zirconium iron osmium boride ZrFe₂OsB₂ [Cmmm] by PBEsol+DMFT → largest lasting moment of a d shell in the paramagnet 0.679 μB, largest instantaneous moment of a d shell 1.828 μB, mass enhancement of the quasiparticles 1.723
HfZrAg intermetallic [P4/nmm], Pb at the Ag position (Pb(Ag)), 1 in 8 by HSE12 → density of states within about 0.4 eV of the Fermi level 0.635 states/eV per atom
Mg₂SiGeO₆ [P1], neutral Mg vacancy (V(Mg)) (4-fold site), 30-atom cell by HSE06@PBE → theoretical widest gap near the Fermi level 2.423 eV, theoretical gap between filled and empty levels 2.423 eV
LiSrP [P-6m2], (11-20) surface, 10.6 Å film by r²SCAN → surface energy 0.95 J/m2